formula, symmetry, system, theory, remark, calculated widest gap near the Fermi level [eV]
Cd2GeAs4, Pnma, "Zn-for-As substitution (Zn_As) (3-fold site), sublattice concentration 1/16", HSE06, "doubtful: the run may have ended in a false, metastable or unconverged electronic or spin state", 0.500